DFT results

transition-state theory on rev-vdW-DF2//r2SCAN+rVV10 predicts that the reaction HfCp2Cl2 → C10H9Cl2Hf* + H* (by C-H scission; HfCp2Cl2 = dichlorobis(cyclopentadienyl)hafnium) on bare cobalt(0001) (0.84 nm² supercell, gas pressure 10 Pa) (remark: this method missed its lab check on sticking probabilities; with estimated vibrations) has a decadic logarithm of the reverse reaction rate constant, k in s⁻¹, at 250 °C of 3.9 and a log10 of the reaction probability at 250 °C of 0.0. transition-state theory on HSE06-D3(BJ)//r2SCAN+rVV10 gives the reaction [C6H6N]* + MoCl5 → Cl* + [C6H6N]MoCl4 at a full inhibitor layer of aniline (bound by aniline + OH* → C6H6N* + H2O; 3.3 per nm²) on hydroxylated hexagonal La2O3(0001), with 10.0 OH per nm² (1.20 nm² cell, gas at 10 Pa) (remark: not checked against measurements; from a constrained structure, not a true saddle; its electronic state is in doubt; other bonds change too; the constraint may raise the top; the slab has a lower form; the surface has many forms, and lower ones may exist; with estimated vibrations) a decadic logarithm of the reverse reaction rate constant, k in s⁻¹, at 400 °C of -4.9. transition-state theory on r2SCAN+rVV10 gives the reaction Ru(tmm)(CO)3 → C7H5O3Ru* + H* (by C-H scission; Ru(tmm)(CO)3 = tricarbonyl(trimethylenemethane)ruthenium) on clean NiAl (110) facet (0.92 nm² supercell, gas pressure 10 Pa) (remark: this method missed its lab check on sticking probabilities; a higher saddle may lie on the way; with estimated vibrations) a decadic logarithm of the reverse reaction rate constant, k in s⁻¹, at 250 °C of 6.6 and a log10 of the reaction probability at 250 °C of 0.0. transition-state theory on optB88-vdW//r2SCAN+rVV10 predicts that the reaction MoO2Cl2 → MoO2Cl* + Cl* at a full inhibitor layer of bis(dimethylamino)dimethylsilane (bound by SiMe2(NMe2)2 → SiC4H12N* + C2H6N*; 1.3 per nm²), less one molecule per cell, on bare cubic TaN(100), distorted (1.54 nm² supercell, gas pressure 10 Pa) (remark: not checked against measurements; its electronic state is in doubt; other bonds change too; the ideal slab's distortion is peculiar to this cell; with estimated vibrations) has a decadic logarithm of the reverse reaction rate constant, k in s⁻¹, at 400 °C of 3.4. transition-state theory on r2SCAN+rVV10 gives the reaction C4H12NSi* → CH3* + C3H9NSi* at a full inhibitor layer of bis(dimethylamino)dimethylsilane (bound by SiMe2(NMe2)2 → SiC4H12N* + C2H6N*; 1.1 per nm²) on clean TiN (100) facet (supercell area of 1.78 nm²) (remark: this method missed its lab check on layers' densities and losses; the products may lie far above their lowest places; with estimated vibrations) a decadic logarithm of the reverse reaction rate constant, k in s⁻¹, at 250 °C of 10.4. transition-state theory on r2SCAN+rVV10 gives the reaction C4H11OSi* + H2 → SiMe3(OMe) + H* at a full inhibitor layer of methoxytrimethylsilane (bound by SiMe3(OMe) → SiC4H11O* + ½ H2; 2.5 per nm²) on bare ruthenium(0001) (1.57 nm² supercell, gas pressure 10 Pa) (remark: this method missed its lab check on layers' densities and losses; a barrierless path may exist; a higher saddle may lie on the way; some of the layer's molecules broke further as it was packed) a decadic logarithm of the reverse reaction rate constant, k in s⁻¹, at 250 °C of 6.0 and a log10 of the reaction probability at 250 °C of -3.2. transition-state theory on rev-vdW-DF2//r2SCAN+rVV10 predicts that the reaction Mo(cht)(CO)3 → Mo(cht)(CO)2* + CO (Mo(cht)(CO)3 = tricarbonyl(cycloheptatriene)molybdenum) on hydroxylated m-ZrO2(-111) with 4.5 bridging OH/nm² (1.33 nm² supercell, gas pressure 10 Pa) (remark: this method missed its lab check on sticking probabilities; a lower, reacted state exists; the saddle may be that of another motion; with estimated vibrations) has a decadic logarithm of the reverse reaction rate constant, k in s⁻¹, at 250 °C of 2.5 and a log10 of the reaction probability at 250 °C of -17.2. transition-state theory on rev-vdW-DF2//r2SCAN+rVV10 gives the reaction C4H9S* + H2 → Et2S + H* at a full inhibitor layer of diethyl sulfide (bound by Et2S → C4H9S* + ½ H2; 2.7 per nm²) on bare Cu(111) (1.48 nm² cell, gas at 10 Pa) (remark: r2SCAN+rVV10 missed its lab check on layers' densities and losses) a decadic logarithm of the reverse reaction rate constant, k in s⁻¹, at 250 °C of 0.5 and a log10 of the reaction probability at 250 °C of -7.8. transition-state theory on HSE06-D3(BJ)//r2SCAN+rVV10 predicts that the reaction MoH2(C5H5)* + H2 → MoH3(C5H5)* + H* (with that H on an atom that held the fragment) on amorphous Si3N4 with 4.3 NH2 and 4.3 NH per nm², carrying the product of N-H* + MoCp2H2 → N-MoH2(C5H5)* + CpH (1.16 nm² supercell, gas pressure 10 Pa) (remark: not checked against measurements; its edge-sharing tetrahedra may be unusually reactive; one patch of a glass that a learned potential made; the slab has a lower form) has a decadic logarithm of the reverse reaction rate constant, k in s⁻¹, at 250 °C of 7.6. transition-state theory on optB88-vdW//r2SCAN+rVV10 predicts that the reaction C4H12NSi* → CH3* + C3H9NSi* at a full inhibitor layer of (dimethylamino)trimethylsilane (bound by SiMe3(NMe2) → SiC4H12N* + CH3*; 1.1 per nm²) on clean WC(0001) (W-terminated) (supercell area of 0.88 nm²) (remark: r2SCAN+rVV10 missed its lab check on layers' densities and losses; the products may lie far above their lowest places; with estimated vibrations) has a decadic logarithm of the reverse reaction rate constant, k in s⁻¹, at 250 °C of 4.1. transition-state theory on optB88-vdW//r2SCAN+rVV10 gives the reaction MoO2Br* + H2 → MoHO2* + HBr on (0001)-oriented AlN (uppermost Al sites ¾ NH2, ¼ NH3) with N-bound MoO2Br left by HBr elimination between MoO2Br2 and a surface N-H group (1.00 nm² supercell, gas pressure 10 Pa) (remark: not checked against measurements; an unconfirmed saddle; the adsorbed by-product has given its proton to another atom; the polar slab has an unscreened field; the precursor's own reaction is doubtful; with estimated vibrations) a decadic logarithm of the reverse reaction rate constant, k in s⁻¹, at 250 °C of 11.7. transition-state theory on rev-vdW-DF2//r2SCAN+rVV10 gives the reaction C2H5S* → C2H5* + S* at a full inhibitor layer of ethanethiol (bound by EtSH → C2H5S* + ½ H2; 5.9 per nm²) on bare molybdenum(110) (supercell area of 1.54 nm²) (remark: r2SCAN+rVV10 missed its lab check on layers' densities and losses; the products may lie far above their lowest places; with estimated vibrations) a decadic logarithm of the reverse reaction rate constant, k in s⁻¹, at 250 °C of 8.9. transition-state theory on r2SCAN+rVV10 gives the reaction O-H* + Zr(NMe2)4 → O-Zr(NMe2)3* + HNMe2 (Zr(NMe2)4 = tetrakis(dimethylamido)zirconium) on disordered RuO2 layer on Ru(0001), with 3.8 OH per nm² (a model of ruthenium's native oxide) (1.57 nm² cell, gas at 10 Pa) (remark: this method missed its lab check on sticking probabilities; one patch of a glass that a learned potential made) a decadic logarithm of the reverse reaction rate constant, k in s⁻¹, at 250 °C of 10.6 and a log10 of the reaction probability at 250 °C of 0.0. transition-state theory on optB88-vdW//r2SCAN+rVV10 gives the reaction Hf(NMe2)4 → C8H23HfN4* + H* (by C-H scission; Hf(NMe2)4 = tetrakis(dimethylamido)hafnium) at a full inhibitor layer of 3-hexyne (bound by hexyne → C6H9* + H*; 2.6 per nm²) on bare (001) face of TiSi2 in the C54 structure (Strukturbericht notation) (1.57 nm² supercell, gas pressure 10 Pa) (remark: not checked against measurements; a product has no bond to the surface, and might desorb; the slab has a lower form; with estimated vibrations) a decadic logarithm of the reverse reaction rate constant, k in s⁻¹, at 250 °C of 10.9. transition-state theory on rev-vdW-DF2//r2SCAN+rVV10 predicts that the reaction RuCp2 → C10H9Ru* + H* (by C-H scission; RuCp2 = bis(cyclopentadienyl)ruthenium) on bare Ir(111) (1.02 nm² cell, gas at 10 Pa) (remark: this method missed its lab check on sticking probabilities; a higher saddle may lie on the way) has a decadic logarithm of the reverse reaction rate constant, k in s⁻¹, at 250 °C of 1.9 and a log10 of the reaction probability at 250 °C of 0.0. transition-state theory on rev-vdW-DF2//r2SCAN+rVV10 gives the reaction [C4H7O]* + MoF6 → F* + [C4H7O]MoF5* at a full inhibitor layer of butanal (bound by butanal → C4H7O* + ½ H2; 4.0 per nm²) on bare tungsten(110) (1.48 nm² supercell, gas pressure 10 Pa) (remark: not checked against measurements; from a constrained structure, not a true saddle; the top may be a constrained point on the way into the layer; with estimated vibrations) a decadic logarithm of the reverse reaction rate constant, k in s⁻¹, at 400 °C of 6.0. transition-state theory on rev-vdW-DF2//r2SCAN+rVV10 gives the reaction Ru(EtCp)2 → C14H17Ru* + H* (by C-H scission; Ru(EtCp)2 = bis(ethylcyclopentadienyl)ruthenium) at a full inhibitor layer of acetic acid (bound by AcOH + OH* → C2H3O2* + H2O; 4.1 per nm²) on native oxide of molybdenum, modeled as amorphous MoO3 with 4.1 OH per nm² (1.46 nm² supercell, gas pressure 10 Pa) (remark: not checked against measurements; a structure isn't fully relaxed; one patch of a glass that a learned potential made; other bonds change too; the reference layer relaxed to a lower form; with estimated vibrations) a decadic logarithm of the reverse reaction rate constant, k in s⁻¹, at 250 °C of 10.0. transition-state theory on ωB97M-V//r2SCAN+rVV10 predicts that the reaction O-H* + RuO4 → O-RuO3(OH)* on monoclinic HfO2(-111) hydroxylated to 2.3 OH/nm² at terminal sites and 2.3 OH/nm² at bridging sites (1.31 nm² supercell, gas pressure 10 Pa) (remark: r2SCAN+rVV10 missed its lab check on sticking probabilities; a lower path may exist; its electronic state is in doubt; other bonds change too; the reference surface relaxed to a lower form; the surface rearranged as it relaxed) has a decadic logarithm of the reverse reaction rate constant, k in s⁻¹, at 250 °C of 6.0. transition-state theory on HSE06-D3(BJ)//r2SCAN+rVV10 predicts that the reaction MoOCl4 → MoCl4* + O* on Si(100)-2×1 fully covered by H–Si–Si–NH2 dimers with the same orientation along the row (1.18 nm² supercell, gas pressure 10 Pa) (remark: r2SCAN+rVV10 missed its lab check on sticking probabilities; with estimated vibrations) has a decadic logarithm of the reverse reaction rate constant, k in s⁻¹, at 250 °C of -14.6 and a log10 of the reaction probability at 250 °C of 0.0. transition-state theory on HSE06-D3(BJ)//r2SCAN+rVV10 gives the reaction O-H* + Ru(C6H6)(chd) → O-Ru(C6H6)(chd·H)* (Ru(C6H6)(chd) = (benzene)(1,3-cyclohexadiene)ruthenium) on amorphous Al2O3 with 7.2×10¹⁴ OH/cm² (1.11 nm² supercell, gas pressure 10 Pa) (remark: r2SCAN+rVV10 missed its lab check on sticking probabilities; a lower path may exist; one patch of a glass that a learned potential made; other bonds change too; the slab has a lower form) a decadic logarithm of the reverse reaction rate constant, k in s⁻¹, at 250 °C of 3.6. transition-state theory on r2SCAN+rVV10 gives the reaction MoO2Cl2 → MoO2Cl* + Cl* at a full inhibitor layer of aniline (bound by aniline + OH* → C6H6N* + H2O; 3.6 per nm²), less one molecule per cell, on OH-covered wurtzite CoO(0001) (5.7 bridging OH/nm²) as a model for the native oxide on Co (1.40 nm² supercell, gas pressure 10 Pa) (remark: not checked against measurements; from a constrained structure, not a true saddle; other bonds change too; the constraint may raise the top; with estimated vibrations) a decadic logarithm of the reverse reaction rate constant, k in s⁻¹, at 400 °C of 4.6. transition-state theory on r2SCAN+rVV10 predicts that the reaction Ru(acac)2(CO)2 → C12H13O6Ru* + H* (by C-H scission; Ru(acac)2(CO)2 = bis(acetylacetonato)dicarbonylruthenium) on bare platinum(111) (1.67 nm² supercell, gas pressure 10 Pa) (remark: this method missed its lab check on sticking probabilities) has a decadic logarithm of the reverse reaction rate constant, k in s⁻¹, at 250 °C of 2.5 and a log10 of the reaction probability at 250 °C of 0.0. transition-state theory on optB88-vdW//r2SCAN+rVV10 predicts that the reaction HfCl4 → HfCl3* + Cl* at a full inhibitor layer of (dimethylamino)trimethylsilane (bound by SiMe3(NMe2) → SiC5H14N* + H*; 2.7 per nm²), less one molecule per cell, on bare Si-Co-Si-terminated CoSi2(111) surface (1.10 nm² supercell, gas pressure 10 Pa) (remark: not checked against measurements; from a constrained structure, not a true saddle; the top may be a constrained point on the way into the layer; with estimated vibrations) has a decadic logarithm of the reverse reaction rate constant, k in s⁻¹, at 250 °C of 10.1 and a log10 of the site-normalized forward reaction rate in s⁻¹ at 250 °C, treating the reaction as irreversible of 4.0. transition-state theory on optB88-vdW//r2SCAN+rVV10 gives the reaction Ru(EtCp)* + H2 → RuH(EtCp)* + H* (with that H on an atom that held the fragment) on amorphous Ta2O5 at 4.7 OH·nm⁻² bearing the O-Ru(EtCp)* species left when Ru(EtCp)(dmpd) reacts with O-H* and loses its dmpd ligand as Hdmpd (1.27 nm² supercell, gas pressure 10 Pa) (remark: not checked against measurements; one patch of a glass that a learned potential made; the precursor's own reaction is doubtful; the slab has a lower form) a decadic logarithm of the reverse reaction rate constant, k in s⁻¹, at 250 °C of 8.0. transition-state theory on HSE06-D3(BJ)//r2SCAN+rVV10 predicts that the reaction O-H* + MoCl5 → O-MoCl4* + HCl at a full inhibitor layer of acetic acid (bound by AcOH + OH* → C2H3O2* + H2O; 3.4 per nm²) on W native oxide, modeled as a-WO3 with 4.1 OH/nm² (1.46 nm² supercell, gas pressure 10 Pa) (remark: not checked against measurements; a product has no bond to the surface, and might desorb; a surface atom is drawn up, over an unknown barrier; an unconfirmed saddle; its electronic state is in doubt; may be too low, as electrons probably enter the slab's coarsely sampled conduction band; one patch of a glass that a learned potential made; with estimated vibrations) has a decadic logarithm of the reverse reaction rate constant, k in s⁻¹, at 400 °C of 1.8.